{"formula": "amorphous SiO₂ with 4.1 OH/nm²", "case": "loss peak (mostly the O-H stretch of OH bonded to Si) in the infrared difference spectrum (after less before, reacting groups only, field normal to the surface, 20 cm-1 line width) of the step O-H* + SiMe3(OEt) → O-SiMe3* + EtOH, 1.5 nm² cell", "xc": "r2SCAN+rVV10", "remark": "such values missed their lab check in r2SCAN+rVV10; one small patch, and a learned potential made the glass; the product may have lower forms", "band position (harmonic approximation) [1/cm]": 3831}
{"formula": "CHF₃ adsorbed on the clean, buckled-dimer Si(100)-p(2×2) surface", "case": "coverage 0.85 per nm², intact", "xc": "ωB97M-V//r2SCAN+rVV10", "remark": "the same calculation in r2SCAN+rVV10 missed its lab check", "adsorption energy (negative if bound) [eV]": -0.30}
{"formula": "added ruthenium atom in amorphous SiO₂ with OH/Si = 1/6", "case": "charge +1, Fermi level at mid-gap, mean over cells' lowest sites", "xc": "r2SCAN+rVV10 on r2SCAN geometries", "remark": "not checked against measurements; the glass is a bond-switching model", "solution energy referenced to bulk Ru [eV]": 4.03, "solution energy relative to an isolated Ru atom [eV]": -2.64}
{"formula": "aqueous HO₂⁻ etch step that breaks the Si-O bond of the SiO₂ model cluster SiF₃-OSi(OH)₃ but not the etchant's O-O bond", "case": "3 further explicit waters, etchant at 1 mol/L, associative path", "xc": "PBE0-D3(BJ)/SMD//B3LYP-D4", "remark": "this method missed its lab check; in ωB97M-V/SMD it lies below a neighboring minimum, so is no barrier from that side", "Gibbs free energy change from the isolated reactants to the second transition state (hydrogen transfer) at 25 °C [kJ mol⁻¹]": -24.8}
{"formula": "pristine Cu(111)", "case": "reaction Hacac → acac* + H* (by O-H scission; Hacac = acetylacetone (enol)), 0.88 nm² cell", "xc": "optB88-vdW//r2SCAN+rVV10", "remark": "not checked against measurements", "ΔE_rxn (separated reactants → adsorbed products, surface annealed) [eV]": -0.54}
{"formula": "β-silicon carbide", "case": "barium on the silicon site, with the pure elements as reservoirs", "xc": "HSE06 hybrid DFT", "remark": "not checked against measurements", "E_form (EF at midgap) [eV]": 9.66, "favoured charge state with the Fermi energy at the middle of the band gap [e]": 1, "E_f(q = +2, EF = E_VBM) [eV]": 7.76, "E_f(q = +1, EF = E_VBM) [eV]": 8.55, "E_f(q = 0, EF = E_VBM) [eV]": 9.80, "E_f(q = -1, EF = E_VBM) [eV]": 11.57}
{"formula": "wurtzite gallium nitride", "sg": "P6₃mc", "case": "fluorine interstitial next to a hydrogen interstitial, charge 0, Cs symmetry, local vibrational mode: the highest of 8, mainly a stretch of N-H", "xc": "PBEsol at r2SCAN's lattice", "harmonic wavenumber ν̃ [1/cm]": 3430}
{"formula": "fluorinated monoclinic HfO2(-111), with 18.3 F per nm²", "case": "surface Hf atom (bonded to 3 O and 4 F; 2.2 Å below the surface's top heavy atom; one of 3 alike)", "xc": "r2SCAN ΔSCF on r2SCAN+rVV10 geometries", "remark": "its lab check passed, but had no case like this; the surface is metastable, as it has a lower form; its calibration, in a metal, may not carry over; less sure for a transition metal in a compound", "Hf 4f7/2 XPS binding energy on the vacuum scale with single-line experimental calibration [eV]": 24.73}
{"formula": "gaseous Mg(OEt)", "case": "name: ethoxomagnesium", "xc": "binary-encounter-Bethe (BEB) theory on Hartree-Fock orbitals with an ωB97M-V threshold", "remark": "not checked against measurements", "electron-impact TICS at 8 eV [Å²]": 0.211, "electron-impact TICS at 10 eV [Å²]": 0.798, "electron-impact TICS at 12 eV [Å²]": 1.51, "electron-impact TICS at 15 eV [Å²]": 2.68, "electron-impact TICS at 20 eV [Å²]": 4.87, "electron-impact TICS at 30 eV [Å²]": 7.75}
{"formula": "amorphous Ga-Zn oxide (Ga:Zn = 1:1)", "case": "Ga atom (neighbours O at 1.84, 1.85 and 1.87 Å; nearest metal Zn at 2.58 Å; 1.48 Å from the defect) with the most spin in its sphere at an O vacancy (charge +1; the missing O was bonded to 2 Ga and 1 Zn; nearest metals Ga at 1.5 Å, Ga at 2.0 Å, Zn at 2.1 Å, Ga at 3.3 Å and Ga at 3.4 Å)", "xc": "HSE06 on r2SCAN geometries", "remark": "a learned potential made the glass; this form is never the stable one in HSE06", "spin-up minus spin-down s-electron count in the atomic PAW sphere [electrons]": 0.078, "p-projected spin density integrated over the atomic PAW sphere [electrons]": 0.118, "d contribution to the atomic spin moment inside the PAW sphere [electrons]": 0.017}
{"formula": "water attack on cluster-modeled SiO₂ (Si(OH)₃-OSiH₃) with Si-O bond rupture in aqueous solution", "case": "1 further explicit water, in pure water, associative path", "xc": "ωB97M-V/C-PCM//B3LYP-D4", "remark": "this method missed its lab check; the change with temperature is unreliable", "log10 of the Eyring rate constant per bond (s⁻¹) in pure water at 80 °C": -5.9, "log10 of the Eyring rate constant per bond (s⁻¹) in pure water at 160 °C": -4.1}
{"formula": "gas-phase dissociative ionization e⁻ + Ti(NMe2)2(OH)2 → Ti(NMe2)2(OH) + OH⁺ + 2 e⁻", "xc": "ωB97M-V//ωB97X-D3(BJ)", "remark": "not checked against measurements", "0 K thermochemical threshold energy [eV]": 17.65}
{"formula": "gas-phase dissociation AsH(iPr)⁻ → AsH + iPr⁻", "xc": "ωB97M-V//ωB97X-D3(BJ)", "remark": "not checked against measurements", "E_diss at 0 K [eV]": 3.61}
{"formula": "gas-phase dissociative electron attachment e⁻ + SiH(OMe) → Si(OMe)⁻ + H", "xc": "CCSD(T)//ωB97X-D3(BJ)", "remark": "not checked against measurements", "0 K thermochemical threshold energy [eV]": 2.72}
{"formula": "a-In–Ga–Zn–O with cation ratio In:Ga:Zn = 1:2:1", "case": "O atom (bonded to 1 In, 1 Ga and 1 Zn; 3.94 Å from the defect) at interstitial H (charge -1; as a hydroxyl; nearest metals Zn at 2.3 Å, Zn at 2.4 Å, Ga at 2.5 Å, In at 2.7 Å and In at 3.0 Å)", "xc": "HSE06 on r2SCAN geometries", "remark": "such values missed their lab check; a learned potential made the glass; metals trap two of the electrons, and in HSE06 such forms are almost never as stable as charge +1", "nuclear quadrupole coupling constant C_Q of ¹⁷O [MHz]": 4.32}
{"formula": "anatase (titanium dioxide)", "case": "calcium on the titanium site, with the pure elements as reservoirs", "xc": "r2SCAN with HSE06 band edges", "remark": "not checked against measurements", "E_form (EF at midgap) [eV]": 4.69, "favoured charge state with the Fermi energy at the middle of the band gap [e]": -2}